compound  system  functional  remark  Et − Ev (0/-1), GaN [eV]
near-interface O interstitial at Al2O3 on GaN(0001)  3.8 Å into the amorphous Al2O3 from interface 1, the Ga face, (0001), of GaN against Al2O3, bonded to 2 Al + 1 Ga at charge 0, bonded to 2 Al + 1 Ga at charge -2  TASK  one site in one model; a metastable level in HSE06; the defect moves or rebonds away from this site; the same calculation in HSE06 missed its lab check  0.54